DFT results

crystal & space group & case & method & calculated energy gap [eV] \\
\hline
CuIrSnSe$_4$ & Imma & - & DFT-LDA & 0.28 \\
orthorhombic Co$_4$NiRh$_3$ & Pmm2 & - & mBEEF & 0.00 \\
C4H6Se & C2/c & - & DFT-LDA & 1.42 \\
tetragonal BCuHgSe$_4$Zn & I$\bar{4}$ & under uniaxial strain of +0.5% in the [100] direction & hybrid DFT (HSE06) & 1.30 \\
monoclinic C$_8$H$_6$S$_2$ & P2$_1$/c & +1.2% shear, axes [001] and [010] & HSE06+D3(BJ) & 3.42 \\
monoclinic Ag$_2$HgSeSiTe$_3$ & Cm & - & hybrid DFT (HSE06) & 0.87 \\
orthorhombic AlCuPt & Imma & - & rev-vdW-DF2 & 0.00 \\
orthorhombic CCl$_2$F$_2$ & Fdd2 & - & HSE06+D3(BJ) & 7.45 \\